Simulation summary

A nanosheet of CdCl2 [R-3m] (2 layers) was studied in PBE+D3(BJ), where its CBM depth below vacuum equals 4.22 eV.